* corundum-type Mg4Ta2O9 (P-3c1), Al on Mg's site, site 4d at 1/3 2/3 0.31: r²SCAN with HSE06 band edges (remark: further charges may be stable) 300 K emission peak width (FWHM) for capture of a VBM hole by the 0 charge state 0.75 eV
* (111)-oriented Fe3Ir surface (Fm-3m), top layer a half layer of Fe, then Fe and Ir: r²SCAN local moment on the iron atoms nearest the surface 3.06 Bohr magnetons, local moment on the iridium atoms nearest the surface 0.84 Bohr magnetons